Calculated properties

2×1-reconstructed, hydrogen-passivated silicon (001) surface under −3.0% epitaxial strain, neutral S atom on Si's site, cell area 2.22 nm² by r2SCAN+rVV10 (remark: a carrier lies partly on the slab's underside; includes a rearrangement of the surface; the dopant has lost some of that site's bonds) → Hirshfeld charge of the S atom (in the third atomic layer (between the dimer rows)) -0.12 e, Hirshfeld charge of the S atom (in the fourth atomic layer (between the dimer rows)) -0.07 e